Computed values

CoPdSi$_2$ [No. 4], +3% uniaxial strain along [010]
functional: PET-OMat-S (machine-learned potential)
elastic strain energy: 3.834 meV/atom
uniaxial stress σ (positive in tension): 2.954 GPa

Ag2ZnGeS4 [I-4], +1.5% biaxial strain in the (001) plane
functional: PET-OMat-S (machine-learned potential)
elastic strain energy: 1.784 meV/atom
average in-plane stress (tensile positive): 0.876 GPa

ordered NbAs$_{0.25}$P$_{0.75}$ [No. 25], +1.5% uniaxial strain along [010], other dimensions held
functional: PBEsol
elastic strain energy: 3.412 meV/atom
uniaxial stress σ (positive in tension): 4.868 GPa

Co$_4$Ni$_2$Rh [No. 160], +1.5% biaxial strain in the (0001) plane
functional: PET-OMat-S (machine-learned potential)
elastic strain energy: 6.188 meV/atom
average in-plane stress (tensile positive): 5.691 GPa

Cd$_2$S$_2$SeZn [No. 119], -1% biaxial strain in the (001) plane
functional: WC
elastic strain energy: 0.904 meV/atom
average in-plane stress (tensile positive): -0.585 GPa

zinc-blende InSb [F-43m], +2.4% uniaxial strain along [111], other dimensions held
functional: PBEsol
elastic strain energy: 4.700 meV/atom
uniaxial stress σ (positive in tension): 1.813 GPa

FePt2Ni [P4/mmm], +1% uniaxial strain along [001]
functional: SevenNet-0 (machine-learned potential)
elastic strain energy: 0.429 meV/atom
uniaxial stress σ (positive in tension): 1.058 GPa

Al$_2$O$_5$Zn$_2$ [No. 194], -3% biaxial strain in the (10-10) plane, other dimensions held
functional: SevenNet-l3i5 (machine-learned potential)
elastic strain energy: 25.27 meV/atom
average in-plane stress (tensile positive): -13.56 GPa